Computed values

r2SCAN+rVV10 run on ordered Na0.5Li0.5ScTe2 [R3m, #160] finished: net spin moment = 0.00 μB per atom
r2SCAN meta-GGA run on Li4Sc3Zr7Ir8Cu3Sn6Sb4 [Cm] finished: high-frequency dielectric constant ε∞ = 17.99, wavenumber of the lowest optical phonon at the Γ point = 51 cm^-1, maximum zone-center phonon frequency with LO-TO splitting = 401 cm^-1
r2SCAN meta-GGA run on Nb6AuBi [Cmcm], (010) surface finished: r2SCAN E_ads(H2O, molecular) = -0.19 eV
r2SCAN+rVV10 run on Cs3Mo5RuSb3Se3 [Amm2, #38] finished: ΔHf = -0.51 eV atom⁻¹
r2SCAN meta-GGA run on BePtBr6 (13-1) surface [Cm, #8] finished: surface energy γ = 0.09 J/m2
the study of doping limits (r2SCAN, against HSE06's band edges) run on Lu2O2Se (lutetium oxyselenide) [P-3m1, #164] finished: p-type pinning energy relative to the VBM = -0.65 eV, E_CBM − E_pin for n-type doping = -0.65 eV
r2SCANh run on RbLiO2 [C2/m] finished: net spin moment = 0.00 μB per atom
r2SCAN meta-GGA run on NaSr4GdYAl(BO3)6 [P1, #1] finished: V/N = 11.8 Å3/atom
r2SCAN+rVV10 run on NaSnN [P63mc, #186] finished: ΔHf = -0.21 eV atom⁻¹
r2SCAN meta-GGA run on TlLaSe2 [P63/mmc, #194] finished: G = 18 GPa, Young's modulus (Y) = 47 GPa
HSE06 hybrid DFT run on Ga4Sb2O9 [Pbam, #55] finished: net spin moment = 0.00 μB per atom
r2SCAN meta-GGA run on Zn2Sn3Ta2O13 [P21/c, #14] finished: G = 71 GPa, Young's modulus (Y) = 186 GPa
r2SCAN+rVV10 run on K3NaSn4O6 [R3] finished: G = 21 GPa, Young's modulus (Y) = 51 GPa
r2SCAN meta-GGA run on Zn2AlVN4 [I-4] finished: bulk modulus K = 183 GPa
HSE06 hybrid DFT run on CaRh2O4 [Pnma] finished: calculated smallest direct band-gap energy Eg,dir = 2.80 eV, D_calc = 6.87 g/cm³
r2SCAN meta-GGA run on SrSn2As2 [R-3m, #166] finished: net spin moment = 0.00 μB per atom